DFT results

Crystal, System, Functional, Remark, Transition level above valence band (+2/+1) [eV], Transition level below conduction band (+2/+1) [eV]
β-CSi, "vacancy on the C sublattice (V_C), μ_tot(q = +2) = 0 μB, μ_tot(q = +1) = 1 μB", HISS, this method missed its lab check, 2.12, 0.64